formula; system; theory; remark; lg(k_fwd/s⁻¹) at 200 °C; lg(k_fwd/s⁻¹) at 300 °C; lg(k_fwd/s⁻¹) at 400 °C; common logarithm of the reaction probability per surface collision from the gas phase at 300 °C, layer blocking not included
the reaction Ru(C2H5)Cp(CO)2* → Ru(cyclo[CCHCHCHCH])(C2H5)(CO)2* + H* on Ru(0001) precovered with 10.1 H per nm²; 1.59 nm² cell; harmonic transition-state theory on RPBE//rev-vdW-DF2; "the search may have missed a lower arrangement of the layer; may be too fast, as any rise to the separated fragments isn't counted"; 5.5; 6.7; 7.6; -12.7